Calculated properties

r2SCAN+SOC predicts that Li$_{6}$TaBiO$_{8}$ (No. 42) (-2% uniaxial strain along [010]) (remark: doubtful) has a hole effective mass (harmonic mean over directions) of 2.658 m₀.
BEEF-vdW predicts that Mn$_{2}$NiGe (No. 123) has a net magnetic moment μ of 1.23 μB per atom.
rev-vdW-DF2 gives InSbSe (No. 8) an E$_{form}$ of -0.28 eV atom⁻¹.
CHGNet 0.3.0 (machine-learned potential) gives TiMnFePt (No. 47) (+1.2% uniaxial strain along [001]) an atomic volume of 13.8 Å³ per atom.